formula  system  functional  remark  z$_{max}$(molecules) − z$_{max}$(uncoated surface), excluding H atoms [Å]
bare tetragonal SrTiO3(001), TiO2-ended  ordered monolayer of the sulfonic acid C6H6O3S (R-SO3H → RSO3* + H*, R = phenyl, H* on a surface anion), areal density 3.3 nm⁻², 1-molecule supercell  rev-vdW-DF2  this kind of calculation missed its lab check  6.4